compound	system	functional	remark	result
amorphous Ga-Zn mixed oxide with a molar Ga-to-Zn ratio of 1:5	Zn atom (bonded to 4 O; 3.03 Å from the defect) at interstitial H (charge +1; as a hydroxyl; nearest metals Ga at 2.5 Å, Zn at 2.6 Å, Zn at 2.9 Å, Zn at 2.9 Å and Zn at 3.0 Å)	DFT (r2SCAN)	such values missed their lab check; a learned potential made the glass	⁶⁷Zn quadrupolar coupling constant C_Q 24.2 MHz; quadrupolar asymmetry 0.58
amorphous mixed oxide of indium, gallium and zinc in the atomic proportions 5:1:3	Zn atom (bonded to 5 O at 2.01 to 2.27 Å), defect-free, melt-quenched sample 6	DFT (r2SCAN)	such values missed their lab check; a learned potential made the glass	⁶⁷Zn quadrupolar coupling constant C_Q 11.1 MHz; quadrupolar asymmetry 0.20
amorphous In-Zn mixed oxide with a molar In-to-Zn ratio of 1:2	Zn atom (bonded to 4 O at 1.95 to 2.03 Å), defect-free, melt-quenched sample 5	DFT (r2SCAN)	such values missed their lab check; a learned potential made the glass	⁶⁷Zn quadrupolar coupling constant C_Q 22.6 MHz; quadrupolar asymmetry 0.62
amorphous In-Zn mixed oxide with a molar In-to-Zn ratio of 1:5	Zn atom (bonded to 5 O; 3.59 Å from the defect) at an O vacancy holding one H (charge -1; as H on metal; the missing O was bonded to 1 In and 3 Zn; nearest metals Zn at 1.8 Å, Zn at 2.0 Å, Zn at 2.2 Å, In at 2.7 Å and Zn at 3.0 Å)	LAK on r²SCAN geometries	such values missed their lab check; a learned potential made the glass; it may ionize in a larger cell; metals trap two of the electrons, and in HSE06 such forms are almost never as stable as charge +1; includes a lasting rearrangement of the glass	⁶⁷Zn quadrupolar coupling constant C_Q -20.6 MHz
amorphous mixed oxide of indium, gallium and zinc in the atomic proportions 2:1:3	Zn atom (bonded to 4 O at 1.88 to 2.23 Å), defect-free, melt-quenched sample 4	HSE06 on r²SCAN geometries	such values missed their lab check; a learned potential made the glass	⁶⁷Zn quadrupolar coupling constant C_Q 28.9 MHz
amorphous Ga-Zn mixed oxide with a molar Ga-to-Zn ratio of 2:1	Zn atom (bonded to 4 O; 3.24 Å from the defect) at interstitial H (charge -1; as a hydroxyl; nearest metals Ga at 2.5 Å, Zn at 2.5 Å, Ga at 2.5 Å, Ga at 2.7 Å and Ga at 2.8 Å)	DFT (r2SCAN)	such values missed their lab check; a learned potential made the glass; metals trap two of the electrons	⁶⁷Zn quadrupolar coupling constant C_Q 23.0 MHz; quadrupolar asymmetry 0.30
amorphous Ga-Zn oxide (Ga:Zn = 1:2)	Zn atom (bonded to 3 O and 1 H; to 4 O without the defect; 1.76 Å from the defect) at interstitial H (charge -1; as H on metal; nearest metals Zn at 1.7 Å, Zn at 1.8 Å, Zn at 2.7 Å, Zn at 3.0 Å and Zn at 3.3 Å)	LAK on r²SCAN geometries	such values missed their lab check; a learned potential made the glass; usually not the lowest form at this charge; includes a lasting rearrangement of the glass	⁶⁷Zn quadrupolar coupling constant C_Q 13.6 MHz
amorphous In-Zn oxide (In:Zn = 2:1)	Zn atom (bonded to 4 O; to 5 O without the defect; 3.48 Å from the defect) at an O vacancy holding two H (charge 0; as two H on metals; the missing O was bonded to 4 In; nearest metals In at 2.1 Å, In at 2.3 Å, In at 2.4 Å, In at 2.8 Å and Zn at 3.7 Å)	LAK on r²SCAN geometries	such values missed their lab check; a learned potential made the glass	⁶⁷Zn quadrupolar coupling constant C_Q 30.6 MHz
amorphous mixed oxide of indium, gallium and zinc in the atomic proportions 3:2:1	Zn atom (bonded to 3 O and 1 H; to 4 O without the defect; 1.69 Å from the defect) at interstitial H (charge -1; as H on metal; nearest metals Ga at 1.7 Å, Zn at 1.7 Å, Ga at 2.4 Å, In at 2.9 Å and In at 2.9 Å)	HSE06 on r²SCAN geometries	such values missed their lab check; a learned potential made the glass; usually not the lowest form at this charge; the sign means little, as η is near 1	⁶⁷Zn quadrupolar coupling constant C_Q 32.7 MHz
amorphous mixed oxide of indium, gallium and zinc in the atomic proportions 1:3:6	Zn atom (bonded to 4 O at 1.88 to 2.10 Å), defect-free, melt-quenched sample 6	HSE06 on r²SCAN geometries	such values missed their lab check; a learned potential made the glass	⁶⁷Zn quadrupolar coupling constant C_Q -26.4 MHz
amorphous mixed oxide of indium, gallium and zinc in the atomic proportions 1:3:2	Zn atom (bonded to 4 O at 1.91 to 2.17 Å), defect-free, melt-quenched sample 8	DFT (r2SCAN)	such values missed their lab check; a learned potential made the glass	⁶⁷Zn quadrupolar coupling constant C_Q -25.0 MHz; quadrupolar asymmetry 0.53
a-InGaZnO$_4$ obtained at a quenching rate of 3 K ps⁻¹	Zn atom (bonded to 5 O; to 4 O without the defect; 3.99 Å from the defect) at interstitial H (charge +1; as a hydroxyl; nearest metals Ga at 2.3 Å, Ga at 2.6 Å, In at 2.8 Å, Zn at 2.9 Å and In at 3.0 Å)	DFT (r2SCAN)	such values missed their lab check; a learned potential made the glass; includes a lasting rearrangement of the glass	⁶⁷Zn quadrupolar coupling constant C_Q -16.4 MHz; quadrupolar asymmetry 0.52
amorphous mixed oxide of indium, gallium and zinc in the atomic proportions 5:1:6	Zn atom (bonded to 4 O at 1.89 to 2.07 Å), defect-free, melt-quenched sample 7	DFT (r2SCAN)	such values missed their lab check; a learned potential made the glass	⁶⁷Zn quadrupolar coupling constant C_Q -17.7 MHz; quadrupolar asymmetry 0.77
amorphous mixed oxide of indium, gallium and zinc in the atomic proportions 1:1:2	Zn atom (bonded to 5 O; 3.57 Å from the defect) at an O vacancy (charge +2; the missing O was bonded to 2 In and 2 Zn; nearest metals Zn at 1.8 Å, In at 2.3 Å, In at 2.3 Å, Zn at 2.8 Å and Ga at 3.3 Å)	DFT (r2SCAN)	such values missed their lab check; a learned potential made the glass	⁶⁷Zn quadrupolar coupling constant C_Q 24.1 MHz; quadrupolar asymmetry 0.78
amorphous mixed oxide of indium, gallium and zinc in the atomic proportions 1:1:4	Zn atom (bonded to 4 O at 1.99 to 2.08 Å), defect-free, melt-quenched sample 6	HSE06 on r²SCAN geometries	such values missed their lab check; a learned potential made the glass	⁶⁷Zn quadrupolar coupling constant C_Q 11.0 MHz
amorphous In-Zn mixed oxide with a molar In-to-Zn ratio of 1:3	Zn atom (bonded to 4 O; 3.17 Å from the defect) at interstitial H (charge -1; as a hydroxyl; nearest metals Zn at 2.5 Å, Zn at 2.6 Å, Zn at 2.7 Å, Zn at 2.7 Å and In at 2.9 Å)	LAK on r²SCAN geometries	such values missed their lab check; a learned potential made the glass; it may ionize in a larger cell; metals trap two of the electrons, and in HSE06 such forms are almost never as stable as charge +1; includes a lasting rearrangement of the glass	⁶⁷Zn quadrupolar coupling constant C_Q 14.9 MHz
amorphous Ga-Zn mixed oxide with a molar Ga-to-Zn ratio of 1:1	Zn atom (bonded to 4 O at 1.90 to 2.03 Å), defect-free, melt-quenched sample 5	HSE06 on r²SCAN geometries	such values missed their lab check; a learned potential made the glass	⁶⁷Zn quadrupolar coupling constant C_Q 26.4 MHz
amorphous mixed oxide of indium, gallium and zinc in the atomic proportions 3:1:2	Zn atom (bonded to 4 O; 3.17 Å from the defect) at an O vacancy (charge +2; the missing O was bonded to 2 In, 1 Ga and 1 Zn; nearest metals In at 1.9 Å, Ga at 2.0 Å, In at 2.6 Å, In at 2.9 Å and Zn at 3.2 Å)	LAK on r²SCAN geometries	such values missed their lab check; a learned potential made the glass; includes a lasting rearrangement of the glass; the sign means little, as η is near 1	⁶⁷Zn quadrupolar coupling constant C_Q -21.2 MHz
amorphous In-Zn mixed oxide with a molar In-to-Zn ratio of 5:1	Zn atom (bonded to 4 O; 2.36 Å from the defect) (the lower in coupling of 2 such) at an O vacancy holding two H (charge +2; as one H on metal and a hydroxyl; the missing O was bonded to 3 In; nearest metals In at 2.0 Å, In at 2.1 Å, In at 2.3 Å, Zn at 3.4 Å and In at 3.6 Å)	HSE06 on r²SCAN geometries	such values missed their lab check; a learned potential made the glass	⁶⁷Zn quadrupolar coupling constant C_Q -16.4 MHz
amorphous Ga-Zn mixed oxide with a molar Ga-to-Zn ratio of 5:1	Zn atom (bonded to 4 O at 1.98 to 2.03 Å), defect-free, melt-quenched sample 3	DFT (r2SCAN)	such values missed their lab check; a learned potential made the glass	⁶⁷Zn quadrupolar coupling constant C_Q 19.6 MHz; quadrupolar asymmetry 0.23
amorphous In-Ga-Zn oxide (In:Ga:Zn = 3:1:1)	Zn atom (bonded to 4 O at 1.89 to 2.03 Å), defect-free, quenched sample 6	HSE06 on r²SCAN geometries	such values missed their lab check; a learned potential made the glass	⁶⁷Zn quadrupolar coupling constant C_Q 28.5 MHz
amorphous In-Ga-Zn oxide (In:Ga:Zn = 2:1:1)	Zn atom (bonded to 4 O at 1.97 to 2.03 Å), defect-free, quenched sample 8	DFT (r2SCAN)	such values missed their lab check; a learned potential made the glass	⁶⁷Zn quadrupolar coupling constant C_Q 22.6 MHz; quadrupolar asymmetry 0.12
amorphous mixed oxide of indium, gallium and zinc in the atomic proportions 2:1:2	Zn atom (bonded to 4 O; 3.11 Å from the defect) at interstitial H (charge -1; as a hydroxyl; nearest metals Zn at 2.4 Å, In at 2.5 Å, Zn at 2.7 Å, In at 2.9 Å and In at 3.0 Å)	HSE06 on r²SCAN geometries	such values missed their lab check; a learned potential made the glass; it may ionize in a larger cell; metals trap two of the electrons, and in HSE06 such forms are almost never as stable as charge +1	⁶⁷Zn quadrupolar coupling constant C_Q 22.3 MHz
amorphous mixed oxide of indium, gallium and zinc in the atomic proportions 2:3:1	Zn atom (bonded to 4 O at 1.94 to 2.12 Å), defect-free, melt-quenched sample 3	HSE06 on r²SCAN geometries	such values missed their lab check; a learned potential made the glass	⁶⁷Zn quadrupolar coupling constant C_Q 22.0 MHz